{"formula": "Be₄CrC₃", "sg": "R3̄m, no. 166", "xc": "r2SCAN", "net spin moment [μ_B/atom]": 0.00}
{"formula": "SnNb₄HfC₄", "sg": "R3̄m, no. 166", "xc": "r2SCAN", "net spin moment [μ_B/atom]": 0.00}